DFT results

| Compound | Symmetry | Method | Calculated bandgap [eV] |
|---|---|---|---|
| BaLu2Hf4S12 | C2/m | DD-RSH-CAM with spin-orbit coupling | 2.9 |
| NaRuO4 | I41/a | hybrid DFT (HSE06) | 1.4 |